Calculated properties

When a (101)-oriented surface of SrZnF4 [I41/a, no. 88] is calculated with r²SCAN, the surface energy is 0.6 J/m².
We ran r²SCAN on a (100)-oriented surface of PrTi6As7O24 [P1, no. 1] and found that its surface energy is 0.8 J/m².
We ran vdW-DF3-opt2 on a (010)-oriented surface of Y3C [Immm, no. 71] and found that its surface energy is 1.0 J/m².
We ran r²SCAN on a (11-21)-oriented surface of Ca2PdGe3 [P6/mmm, no. 191] and found that its surface energy is 0.9 J/m².
We ran r²SCAN on the (210) surface of Zr6Co7Al16 [Fm-3m] and found that its surface energy is 2.1 J/m².
When the (111) surface of D022-Mn3Ge [I4/mmm] is calculated with r²SCAN, the surface energy is 1.4 J/m².
We ran r²SCAN on a (01-12)-oriented surface of Ca8Pt7TiF48 [R-3, no. 148] and found that its surface energy is 0.4 J/m².
We ran r²SCAN on a (100)-oriented surface of Be2Sn2AsP3 [C2, no. 5] and found that its surface energy is 1.0 J/m².
When a (0001)-oriented surface of Ho3RhO6 [R-3, no. 148] is calculated with r²SCAN, the surface energy is 1.5 J/m².
We ran r²SCAN+D4 on a (31-2)-oriented surface of BiS2 [C2/m, no. 12] and found that its surface energy is 0.4 J/m².
When a (100)-oriented surface of Ba7Ca(O2)8 [Cm, no. 8] is calculated with PBEsol, the surface energy is 0.3 J/m².
We ran r²SCAN on a (20-21)-oriented surface of ThAl3 [P63/mmc, no. 194] and found that its surface energy is 1.3 J/m².
We ran r²SCAN on a (111)-oriented surface of tetragonal tungsten bronze Ba3Nb5O15 and found that its surface energy is 1.1 J/m².
We ran r²SCAN+D4 on a (110)-oriented surface of Ta3S2 [I4/mmm, no. 139] and found that its surface energy is 1.5 J/m².
When the (110) surface of BaSO4 [Pnma] is calculated with r²SCAN, the surface energy is 0.5 J/m².
When a (001)-oriented surface of Sc2Nb3Si3 [Cmcm, no. 63] is calculated with r²SCAN, the surface energy is 2.0 J/m².